First-principles data

CdIn (space group I41/a), (211) surface; r²SCAN; work function 3.90 eV
Nb3TiO8 (space group P-4m2); r²SCAN; magnetization M 0.22 μB/atom
(11-2) Ca4BaGe2N6 surface (space group C2/m); r²SCAN; valence band maximum below the vacuum level 2.86 eV
(10-11) Ta2Zr3Ge3 surface (space group P63/mcm); r²SCAN; γ_surf 2.15 J/m^2
Pd2Ni2Ag6LiNaO12 (space group R3); r2SCAN+U; G-modulus 38 GPa; Young's modulus 104 GPa
Mg2VO3 (space group P-3m1), temperature: 300; r²SCAN (remark: without scattering by spins); lattice thermal conductivity along the most conductive direction at room temperature (BTE, r2SCAN) 29.61 W/m·K; r2SCAN-BTE orientationally averaged lattice thermal conductivity at room temperature in the isotopically pure limit 30.05 W/m·K; a-axis lattice thermal conductivity at room temperature (r2SCAN, phonon BTE) 29.61 W/m·K; lattice contribution to the thermal conductivity along b at room temperature (Boltzmann transport, r2SCAN meta-GGA) 29.61 W/m·K; lattice thermal conductivity κ_L in the c direction at room temperature from the phonon BTE with the r2SCAN functional 24.14 W/m·K
Rb4LiSn8TeI2BrCl16 (space group P1); HSEsol; cell volume per atom 32.2 A^3/atom
yttrium sulfide fluoride (space group P-6m2); r²SCAN; ΔE_f -3.29 eV per atom
T1-pentamolybdenum trisilicide; anisotropic Eliashberg theory in r2SCAN; T_c (anisotropic Eliashberg, r2SCAN, any SOC correction included) 1.5 K
AuRa (space group Pm-3m); isotropic Eliashberg theory in r2SCAN; isotropic Eliashberg T_c (r2SCAN) 0.8 K
BiCd2BaSb (space group Pnma); rev-vdW-DF2; ΔE_f -0.47 eV per atom
Al22Mn3C14 (space group P2/c); r²SCAN; bulk modulus K 146 GPa